Calculated properties

* rhombohedral Mg₂Cd₅STe₆ (R3m, rhombohedral): PET-OMat-S (machine-learned potential) (remark: without LO-TO splitting) highest zone-center phonon frequency 342 cm⁻¹
* tetragonal LiNi₂P₂ (I4/mmm, tetragonal), +1.5% (001) biaxial strain: DFT-r2SCAN (remark: without LO-TO splitting) highest zone-center phonon frequency 486 cm⁻¹
* RhIn2 (P4/mmm), on the lattice of CoIn2: BEEF-vdW (remark: without LO-TO splitting) highest zone-center phonon frequency 241 cm⁻¹
* trigonal Ba₃FeBi₂O₉ (P3̄m1, trigonal), at 6 GPa: PET-OMat-S (machine-learned potential) (remark: without LO-TO splitting) highest zone-center phonon frequency 651 cm⁻¹
* Ta2Nb5 (R-3m): DFT-PBEsol (remark: without LO-TO splitting) highest zone-center phonon frequency 204 cm⁻¹
* cubic Pb₂AlTaO₆ (Fm3̄m, cubic): DFT-HSE06 (remark: without LO-TO splitting) highest zone-center phonon frequency 848 cm⁻¹
* Li3Cl2At (Imm2): DFT-HSE06 (remark: without LO-TO splitting) highest zone-center phonon frequency 371 cm⁻¹
* triclinic YVS₄ (P1̄, triclinic), at 3 GPa: PET-OMat-S+D3(BJ) (machine-learned potential) (remark: without LO-TO splitting) highest zone-center phonon frequency 542 cm⁻¹
* tetragonal MgZnSn₂As₄ (I4̄, tetragonal), -1% (100) biaxial strain: PET-OMat-S (machine-learned potential) (remark: without LO-TO splitting) highest zone-center phonon frequency 289 cm⁻¹
* hexagonal Co2Ge (P63/mmc): DFT-r2SCAN (remark: without LO-TO splitting) highest zone-center phonon frequency 322 cm⁻¹
* tetragonal Hf₃TaC₂N₂ (P4/mmm, tetragonal): PET-OMat-S (machine-learned potential) (remark: without LO-TO splitting) highest zone-center phonon frequency 603 cm⁻¹
* tetragonal RuCd₂ (P4/mmm, tetragonal): DFT (LDA) (remark: without LO-TO splitting) highest zone-center phonon frequency 243 cm⁻¹
* monoclinic MoTiSiGe₃ (C2, monoclinic), -1.5% (010) biaxial strain: DFT-r2SCAN (remark: without LO-TO splitting) highest zone-center phonon frequency 387 cm⁻¹
* orthorhombic MgBe₃Se₃Te (Pmm2, orthorhombic): DFT-r2SCAN (remark: without LO-TO splitting) highest zone-center phonon frequency 554 cm⁻¹
* monoclinic MgCd₃SeSTe₂ (Pm, monoclinic): MACE-MPA-0 (machine-learned potential) (remark: without LO-TO splitting) highest zone-center phonon frequency 273 cm⁻¹
* trigonal Be₂CdZnTe₄ (P3m1, trigonal): SevenNet-0 (machine-learned potential) (remark: without LO-TO splitting) highest zone-center phonon frequency 442 cm⁻¹
* monoclinic VMoSi₃Ge (Cm, monoclinic), +3% (100) biaxial strain: PET-MAD-S 1.6 (machine-learned potential) (remark: without LO-TO splitting) highest zone-center phonon frequency 399 cm⁻¹
* AlSiTe (R-3m): rev-vdW-DF2 (remark: without LO-TO splitting) highest zone-center phonon frequency 472 cm⁻¹
* tetragonal Na₂TlPSe₄ (I4̄2m, tetragonal): DFT-PBEsol (remark: without LO-TO splitting) highest zone-center phonon frequency 411 cm⁻¹
* rhombohedral In₂Al₃N₄As (R3m, rhombohedral): DFT-PBEsol (remark: without LO-TO splitting) highest zone-center phonon frequency 750 cm⁻¹
* RuCo5 (P-62m): DFT-PBEsol (remark: without LO-TO splitting) highest zone-center phonon frequency 297 cm⁻¹
* Z phase (TaCrN), +0.5% (100) biaxial strain: MACE-MPA-0 (machine-learned potential) (remark: without LO-TO splitting) highest zone-center phonon frequency 406 cm⁻¹
* tetragonal AuSiP₂ (P4̄m2, tetragonal): DFT (LDA) (remark: without LO-TO splitting) highest zone-center phonon frequency 497 cm⁻¹
* KBe4As3 (P4/mmm): GAM (remark: without LO-TO splitting) highest zone-center phonon frequency 552 cm⁻¹